Calculated properties

Formula	Space group	Method	Result
La5AuTe4	I4/m	r2SCAN+rVV10	Re εr at 633 nm wavelength 0.12; dielectric loss factor ε″ at 633 nm wavelength 3.9
monoclinic Y2RhCu2	C2/m	r²SCAN	G 25.8 GPa; modulus of elasticity 70.4 GPa; transverse contraction ratio 0.36; mass density 6.90 g/cc; modulus of hydrostatic compression 85.5 GPa; universal anisotropic index 1.2